First-principles data

ScZn₂Sb (#139), fixed ScAu₂Sb cell
functional: HISS
near-Fermi-level density of states (DOS, window half-width ≈ 0.2 eV): 0.519 states/eV per atom
average Fermi velocity: 7.511 10⁵ m/s